First-principles data

H-covered (0001) surface of 4H-SiC, reaction SiHCl(g) + H* → SiH2Cl* (insertion in a surface bond) at a surface Si atom, cell cross-section 0.98 nm² parallel to the surface by r2SCAN+rVV10 → r(Si-Si), bond formed, in the product geometry 2.42 Å, r(Si-H), bond formed, in the product geometry 1.48 Å
H/Si(110), reaction SiH3CH3(g) + H* → SiH2CH3* + H2(g) (exchange with a surface group; the molecule's Si atom gives one of its own H atoms to the leaving group, and takes the surface's) at a surface Si atom, calculated in a cell of 1.25 square nanometers by r2SCAN+rVV10 → length of the new Si-Si bond in the product 2.36 Å, length of the new silicon–hydrogen bond in the reaction product 1.49 Å
clean Ge(001)-2×1, with its top layer of Si, reaction SiHCl3(g) → SiHCl2* + Cl* (dissociative adsorption; the two halves go to facing atoms of two dimer rows) at whichever two nearby dimer atoms give the lowest path (bare Si and bare Si), 2.56 nm² cell by r2SCAN+rVV10 → r(Si-Si), bond formed, in the product geometry 2.33 Å, r(Cl-Si), bond formed, in the product geometry 2.10 Å
H-precovered Si0.75Ge0.25(001)-(2×1), reaction site excepted, under −1.0% epitaxial strain to match Si, reaction Si2H6(g) → SiH3* + SiH3* (dissociative adsorption; SiH3 goes to the Si atom and SiH3 to the Ge atom) at the two atoms of one dimer (bare Si and bare Ge), cell cross-section 2.36 nm² parallel to the surface by r2SCAN+rVV10 (remark: one random arrangement of the alloy) → r(Si-Si), bond formed, in the product geometry 2.33 Å, r(Si-Ge), bond formed, in the product geometry 2.37 Å
H-terminated Si(001)-(2×1) apart from the reaction site, with one As atom in the nearest equivalent top-layer site not bonded to the reaction site, reaction SiHCl3(g) → SiHCl2* + Cl* (dissociative adsorption) at the two atoms of one dimer (bare Si and bare Si), bare As (no H), cell area 2.36 nm² by r2SCAN+rVV10 → r(Si-Si), bond formed, in the product geometry 2.34 Å, r(Cl-Si), bond formed, in the product geometry 2.08 Å
α-cristobalite SiO2(101) with 4.9 Si-H per nm², reaction Si-H* + SiMe3(NMe2) → Si-SiMe3* + HNMe2 (SiMe3(NMe2) = (dimethylamino)trimethylsilane), 1.63 nm² cell by r2SCAN+rVV10 → length of the new Si-Si bond in the product 2.35 Å
clean Si(001)-(2×1) with one subsurface P atom just below the reaction site, reaction SiH2Cl2(g) → SiHCl2* + H* (dissociative adsorption) at the two atoms of one dimer (bare Si and bare Si), cell cross-section 2.36 nm² parallel to the surface by r2SCAN+rVV10 → r(Si-Si), bond formed, in the product geometry 2.33 Å, r(H-Si), bond formed, in the product geometry 1.49 Å